Q: What does LAK give for Bi1 Mg3 Sb1 (C2/m) (remark: doubtful: it includes the strain energy of another functional's geometry)?
A: The mixing enthalpy with respect to P3̄m1 Mg₃Sb₂ and P3̄m1 Mg₃Bi₂ is 5.655 meV atom⁻¹.